DFT results

Compound	Symmetry	Case	Theory	Remark	Result	experimental value
HfZr4Ti3Si8	Pm	-	PET-MAD-S 1.6 (machine-learned potential)	-	volume 16.5 Å³ per atom	-
Co2PtPd3Ni6	Pmm2	-	vdW-DF2	-	density of states within about 0.4 eV of the Fermi level 1.397 states/eV per atom; spin polarisation near the Fermi level -69.42 %; largest spin moment on one atom 1.883 μB	-
Sc2In2AlN5	R3m	-	PET-OMAD-S (machine-learned potential)	-	lowest optical phonon at the zone centre (negative if imaginary) 91.59 cm⁻¹	-
SiO2 (silicon(IV) oxide)	P1	-	r²SCAN	-	energy of formation -2.97 eV per atom	SiO2 (phase not stated): formation enthalpy -217.7 kcal/mol (298 K, crystalline)
TaNb6N7	R-3	P = 3 GPa	r²SCAN	-	calculated band gap 0.00 eV	-
ZrWS3Se	P3m1	-	GFN1-xTB (tight binding)	doubtful: it relaxed to a cell whose proportions differ from the given one's by over 8%	bulk modulus 57 GPa	-
zinc-blende SiGe	-	-	GFN1-xTB (tight binding)	-	volume 23.1 Å³ per atom	-
In3AlN4	R3m	on the lattice of In3GaN4	CHGNet 0.3.0 (machine-learned potential)	-	shear modulus (Hill average) 26.65 GPa; Young's modulus (Hill average) 74.21 GPa; elastic constant C11 152.4 GPa; elastic constant C12 90.47 GPa; elastic constant C13 87.74 GPa; elastic constant C33 209.2 GPa	-
hexagonal close-packed elemental ruthenium	-	-	r²SCAN	-	density of states within about 0.2 eV of the Fermi level 0.798 states/eV per atom; mean Fermi velocity 6.642 10⁵ m/s; energy relative to the fcc structure -117.0 meV/atom	-
willemite-II trisilicon tetranitride	I-43d	-	SCAN	doubtful: it includes the strain energy of another functional's geometry	energy relative to the P63/m structure 98.71 meV/atom	-
CdAs2 (cadmium diarsenide)	I4122	(001) biaxial strain, ε = +2%	PW91	-	lowest optical phonon at the zone centre (negative if imaginary) 50.90 cm⁻¹	-
Cu2InAlO4	C2/m	(001)-plane biaxial strain: +1%, cell clamped out of plane	r²SCAN	-	mean electron mass 0.52 electron masses	-